We ran r2SCAN on orthorhombic ZrSi2 (zirconium disilicide) (Fddd, #70) and found that its electronic density of states near the Fermi level (within about 0.2 eV) is 0.308 states/eV per atom and its total-energy difference E − E_Cmcm is 131.1 meV/atom.

When cubic Al2Ru (Fm-3m, #225) (on the lattice of Al2Cu) is calculated with r2SCAN+SOC, the electronic density of states near the Fermi level (within about 0.2 eV) is 0.361 states/eV per atom and the Fermi velocity averaged over the Fermi surface is 8.538 10⁵ m/s.

We ran PBEsol on orthorhombic HgMgTe3Zn (Imm2, #44) and found that its direction-averaged hole mass mh (harmonic mean) is 0.164 m_e.

We ran LDA on HfTiOs2As2 (Amm2) (-0.5% biaxial strain in the (100) plane) and found that its a is 7.701 Å, its unit cell dimension b is 11.11 Å, its c-axis lattice parameter is 6.397 Å, its volumetric mass density is 13.77 g/cc, its mean nearest-neighbour (NN) spacing is 2.528 Å and its shortest bond length from As to its first coordination sphere is 2.454 Å.

When trigonal ordered GaSe0.25S0.75 (P3m1, #156) (-0.75% biaxial strain in the (0001) plane) is calculated with PBE+D3, the calculated minimum direct energy gap is 1.433 eV.

We ran HSE06 on HfZr2TiO8 (C222) (+3% biaxial strain in the (001) plane, other dimensions held) and found that its calculated minimum direct energy gap is 4.429 eV.

When trigonal CGe3 (P3m1, #156) is calculated with r2SCAN+D3(BJ), the formation energy per atom is 0.5 eV/atom.

When tetragonal Al2Cu2Ti3 (I4mm, #107) (-4.5% biaxial strain in the (001) plane) is calculated with r2SCAN, the out-of-plane strain ε⊥ for the (001) orientation is 5.519 %.

When Cr2Tl (I4/mmm) is calculated with PBEsol, the electronic density of states near the Fermi level (within about 0.2 eV) is 0.925 states/eV per atom and the Fermi velocity averaged over the Fermi surface is 2.970 10⁵ m/s.

When HfTiO4 (P21) (-0.8% biaxial strain in the (001) plane) is calculated with PET-OMat-S (machine-learned potential), the ΔE vs. the undeformed cell is 1.630 meV/atom and the average in-plane normal stress (+ tensile, − compressive) is -3.104 GPa.

When orthorhombic AlB3N4 (Imm2, #44) (at 1 GPa) is calculated with PBE+D3(BJ) (remark: doubtful), the direction-averaged hole mass mh (harmonic mean) is 1.115 m_e.

We ran SevenNet-l3i5 (machine-learned potential) on hexagonal As2Ni6P (P-6, #174) and found that its volume is 12 Å³ per atom.

When rhombohedral AlGaNSb (R3m, #160) is calculated with PBEsol (remark: doubtful: the k-mesh, or the interpolation on it, may be too coarse), the electronic density of states near the Fermi level (within about 0.2 eV) is 0.228 states/eV per atom and the Fermi velocity averaged over the Fermi surface is 9.658 10⁵ m/s.

We ran PBEsol on orthorhombic Cu3GaNi3Ta (Pmmm, #47) (at 4 GPa) and found that its a is 3.658 Å, its unit cell dimension b is 3.824 Å, its c-axis lattice parameter is 6.732 Å, its volumetric mass density is 10.89 g/cc, its mean nearest-neighbour (NN) spacing is 2.470 Å and its shortest bond length from Ta to its first coordination sphere is 2.509 Å.

We ran HSEsol on tetragonal ordered GaP0.5Sb0.5 (P-4m2, #115) (+2% biaxial strain in the (001) plane) and found that its calculated minimum direct energy gap is 0.796 eV.

When Co2GaAl (P4/mmm) (+3% uniaxial strain along [110], other dimensions held) is calculated with PET-OMat-S (machine-learned potential) (remark: without LO-TO splitting), the ω_max(Γ) is 333 cm⁻¹.

When SnHgSeTe (R3m) is calculated with rev-vdW-DF2, the volume is 28 Å³ per atom.

When a sheet of ZrS2 (zirconium(IV) sulfide) is calculated with PBE, the lowest Γ-point phonon frequency excluding acoustic modes (imaginary reported as negative) is 146.0 cm⁻¹.

We ran SCAN on MnRhAsBi (P3m1) and found that its electronic density of states near the Fermi level (within about 0.2 eV) is 0.343 states/eV per atom, its Fermi velocity averaged over the Fermi surface is 6.557 10⁵ m/s, its electron spin polarization in an energy window around EF is 46.12 % and its maximum local spin moment is 4.021 Bohr magnetons.

We ran r2SCAN on monoclinic Nb2O8Pb3 (C2, #5) (remark: doubtful) and found that its electron effective mass m* is 1.11 m_e.

When θ-CuGa2 (-1.5% biaxial strain in the (001) plane) is calculated with vdW-DF-cx, the calculated energy band gap is 0.0 eV.

We ran PBE+SOC on SrSnSb (R3) and found that its electronic density of states near the Fermi level (within about 0.4 eV) is 0.413 states/eV per atom.

When monoclinic PdPtSi2 (Cc, #9) is calculated with LDA (remark: doubtful: it includes the strain energy of another functional's geometry), the formation energy per atom is -0.7 eV/atom.

When La2FeAlO6 (R-3) is calculated with vdW-DF-cx, the magnetic moment is 0.4 Bohr magnetons per atom.

We ran MACE-MPA-0 (machine-learned potential) on trigonal AgAu2Sn3 (P-3m1, #164) and found that its bulk modulus B0 is 62 GPa.

We ran PBE on hexagonal Na2Pt (P63/mmc, #194) (+1.5% biaxial strain in the (10-10) plane, other dimensions held) (remark: without LO-TO splitting) and found that its ω_max(Γ) is 216 cm⁻¹.

We ran SevenNet-0 (machine-learned potential) on monoclinic CoFeNi2Si8 (Cm, #8) and found that its modulus of rigidity (Hill average) is 18.17 GPa and its Young's modulus (Voigt–Reuss–Hill average) is 52.31 GPa.

We ran PBEsol on Cu2CoMnO4 (I-4m2) (-1% biaxial strain in the (001) plane) and found that its magnetic moment is 0.6 Bohr magnetons per atom.

We ran PBE on orthorhombic O4TeZn (Pnma, #62) and found that its volume is 14 Å³ per atom.

When tetragonal ordered Hf0.75Ti0.25O2 (P-4m2, #115) is calculated with MACE-MPA-0 (machine-learned potential), the volume is 11 Å³ per atom.

We ran PBE on tetragonal zirconium oxysulfide (P4/nmm, #129) (+0.75% biaxial strain in the (001) plane) and found that its lowest Γ-point phonon frequency excluding acoustic modes (imaginary reported as negative) is 158.7 cm⁻¹.

We ran PBEsol on GaSb (I-4m2) (-1.5% uniaxial strain along [110]) and found that its a is 5.424 Å, its c-axis lattice parameter is 3.080 Å, its volumetric mass density is 7.021 g/cc, its mean nearest-neighbour (NN) spacing is 2.819 Å, its shortest bond length from Sb to its first coordination sphere is 2.819 Å and its longest Sb–X distance (X = first-shell neighbor) is 3.080 Å. In experiments on unstrained GaSb (sphalerite, F-43m), the density is 5.619 g/cm³.